At the GGA-PBEsol level, CaCdAsI in Pmm2 (+2% uniaxial strain along [001]) shows a volume per atom of 37.4 Å³/atom.
At the GGA-PBE level, HfNb in R-3m shows a D(E) averaged from about 0.2 eV below to about 0.2 eV above EF of 1.476 states/eV per atom and a mean magnitude of the group velocity on the Fermi surface of 4.741 10⁵ m/s.
According to GGA-PBE, hexagonal Ag₂In in P6₃/mmc (at 2.5 GPa) has a D(E) averaged from about 0.2 eV below to about 0.2 eV above EF of 0.242 states/eV per atom.
According to MACE-MPA-0 (machine-learned potential), trigonal ordered Hg₀.₃₇₅Zn₀.₆₂₅S in P3m1 (biaxial ε∥ = +2%, (0001) plane) has a volume per atom of 23.2 Å³/atom.